Computed values

compound	symmetry	system	method	remark	result
InGaZnO4	P2/m	Sn on In's site next to a vacancy of In, Ga and Zn ordered in rows, charge -1, spin 1/2, on the In site with 6 O at a mean 2.19 Å and the In site with 6 O at a mean 2.19 Å, about C1 symmetry, nucleus: In with 6 O at 2.13 to 2.22 Å, 5.06 Å from the atom with the most spin	r2SCAN on HSE06 geometries	-	quadrupole coupling eQVzz/h of ¹¹⁵In 144 MHz; net spin on the atom (in its Voronoi cell) 0.000 electrons
bixbyite In<sub>2</sub>O<sub>3</sub>	-	point defect Fe<sub>In</sub>, charge 0, spin 5/2, on the In site with 6 O at a mean 2.19 Å, about C2 symmetry, nucleus: In with 6 O at 2.12 to 2.24 Å, 3.35 Å from the atom with the most spin, mean of 2 alike	DD-PBE0 on HSE06 geometries	the sign means little, as η is near 1	quadrupole coupling eQVzz/h of ¹¹⁵In -104 MHz